First-principles data

Within DD-r2SCAN, In on Hf's site next to Ta on Hf's site in monoclinic HfO2 (space group P21/c) (in its lowest form at each charge) (remark: not checked against measurements) is found to have a defect relaxation volume for q = 0 of -1.1 Å³, a slope of the defect formation energy versus biaxial strain in the (001) plane (tensile positive) for charge state 0 of 38 meV/% and a formation energy change per unit tensile strain under [100] uniaxial stress, defect charge 0 of 9 meV/%.